Simulation summary

YMnW2O8 in P-1 by r2SCAN meta-GGA => mean-field critical temperature 185 K, Weiss temperature θ<sub>W</sub> -41 K, spin-wave bandwidth 142 meV, highest magnon speed 5.5 km s⁻¹